Calculated properties

the B(NH2)(OH)–NHB(NH2)2 cluster model of boron nitride with its B–N bond cleaved by H3PO4 in aqueous solution (explicit solvation by 3 further H2O, 1 mol dm⁻³ etchant, by an associative mechanism) was studied in ωB97M-V/C-PCM//B3LYP-D4 (remark: this method missed its lab check; the change with temperature is unreliable; probably overstates the barrier, as another protonated group would leave first), where its log10 of the Eyring rate per bond in s⁻¹ (80 °C, 1 mol/L of etchant) equals 6.4 and its log10 of the Eyring rate per bond in s⁻¹ (160 °C, 1 mol/L of etchant) equals 5.8.

Within LC-ωPBE-D3(BJ)/SMD//B3LYP-D4, Si nitride Si-N bond cleavage by OH⁻ (Si(NH2)2(OH)-NHSiH3 cluster, aqueous phase) (explicit solvation by 4 further H2O, 1 mol dm⁻³ etchant, by an associative mechanism) (remark: this method missed its lab check; the change with temperature is unreliable; ωB97M-V's Si-N barriers are far below those from measured etch rates) is found to have a log10 of the Eyring rate per bond in s⁻¹ (80 °C, 1 mol/L of etchant) of 3.3.

Within PBE0-D3(BJ)/SMD//B3LYP-D4, H3PO4-induced splitting of Ga(NH2)2(NH3)-NHGa(NH2)2(NH3) (GaN model cluster) at its Ga–N bond under aqueous conditions (3 additional explicit H₂O, etchant at 1 mol L⁻¹, path starting with binding of the new group at the metal center) (remark: this method missed its lab check; the change with temperature is unreliable; the metal has fewer neighbors than in many solids, so may react far more easily than its film; the metal may hold too few waters; ωB97M-V's barriers on metals are below measured ones; forms with a further bridge, which can be much lower, were left out) is found to have a log10 of the Eyring rate per bond in s⁻¹ (80 °C, 1 mol/L of etchant) of 7.0 and a log10 of the Eyring rate per bond in s⁻¹ (160 °C, 1 mol/L of etchant) of 8.2.

Within DLPNO-CCSD(T)/CBS//B3LYP-D4 plus ωB97M-V/SMD solvation, the Si-C bond-breaking step in wet etching of low-k OSG (modeled by the Si(OH)3-CH3 cluster) by aqueous F⁻ (explicit solvation by 2 further H2O, 1 mol dm⁻³ etchant, by an associative mechanism) (remark: this method missed its lab check; the change with temperature is unreliable) is found to have a log10 of the Eyring rate per bond in s⁻¹ (80 °C, 1 mol/L of etchant) of -9.9.